First-principles data

When Ni8In [No. 139] is calculated with r²SCAN, the net magnetization is 0.47 μB/atom.

We ran GGA-PBEsol on CrRh3 [No. 139] and found that its net magnetization is 0.28 μB/atom.

We ran optB86b-vdW on the (110) surface of Mn2TiS4 [No. 12] (9.4 Å thick layer) and found that its net magnetization is 0.92 μB/atom.

When HfIrCoIn [F-43m] is calculated with HSE, the net magnetization is 0.25 μB/atom.

When the (010) surface of Na2AuCoO4 [No. 38] (7.2 Å thick layer) is calculated with r²SCAN (remark: not the ground state), the net magnetization is 0.25 μB/atom.

When the (11-20) surface of Rh3Co4 [R-3m] (6.5 Å film) is calculated with GAM, the net magnetization is 1.51 μB/atom.

When TiCr3CuTe8 [No. 160] is calculated with r²SCAN, the net magnetization is 0.63 μB/atom.

We ran GGA-PBEsol on the (110) surface of MoFe2Al [No. 225] (4.1 Å thick layer) (remark: not the ground state) and found that its net magnetization is 0.00 μB/atom.

We ran HSE on the (100) surface of Co2NiAg [No. 139] (7.1 Å thick layer) and found that its net magnetization is 1.25 μB/atom.

When the (110) surface of Cs2NaTiCl6 [No. 225] (14.6 Å thick layer) is calculated with DFT-LDA, the net magnetization is 0.10 μB/atom.

When Fe2Co [No. 164] is calculated with r²SCAN, the net magnetization is 2.40 μB/atom.

When Mn3Ga [No. 194] is calculated with HSE (remark: not the ground state; doubtful: the cells may be in different spin or electronic states, so their differences needn't come from the stated change), the net magnetization is 2.48 μB/atom. In experiments on Mn3Ga (D022, I4/mmm), the saturation moment per atom is 0.26 μB.

When the (0001) surface of Ta2Co3Au2 [No. 166] (6.6 Å thick layer) is calculated with r²SCAN, the net magnetization is 0.31 μB/atom.

We ran WC on BaCoSe2O8 [No. 12] and found that its net magnetization is 0.25 μB/atom.

When the (010) surface of SmSeO3Cl [No. 62] (3.6 Å thick layer) is calculated with GGA-PBEsol, the net magnetization is 0.83 μB/atom.

When a slab model of the (110) surface of strontium hexafluorotitanate (slab thickness of about 9 Å, indexed in the ordered cell, F atoms nearest the surface replaced with H) is calculated with HSE, the net magnetization is 0.00 μB/atom.